- PbZnSeTe (Pmm2, #25): DFT (LDA) ΔE<sub>f</sub> -0.26 eV/atom
- LaScAlN<sub>3</sub> (P3m1, #156): DFT-r2SCAN ΔE<sub>f</sub> -1.44 eV/atom